Computed values

## wurtzite AlN (P63mc), Li on Al's site next to Ti on Al's site, charge +1, spin 1, about C1 symmetry
PBEsol on HSE06 geometries results
remark: the ground state is unsure
net spin on all the Al atoms: 0.04 electrons
net spin on all the Li atoms: 0.07 electrons
net spin on all the N atoms: 1.90 electrons
net spin on all the Ti atoms: 0.00 electrons

## theta-alumina, O-site vacancy complexed with H at an interstitial site, defect charge 0, S = 1/2, O position (3 × Al, d_avg = 1.79 Å), ~Cs point symmetry
HSE06 results
remark: this charge is never the stable one
net spin on all the Al atoms: 0.55 electrons
net spin on all the H atoms: 0.19 electrons
net spin on all the O atoms: 0.25 electrons

## carbon (Fd-3m), substitutional Al dopant complexed with a substitutional Be dopant, charge state 0, total spin 1/2, point group approx. Cs
PBEsol on HSE06 geometries results
net spin on all the Al atoms: 0.05 electrons
net spin on all the Be atoms: 0.01 electrons
net spin on all the C atoms: 0.94 electrons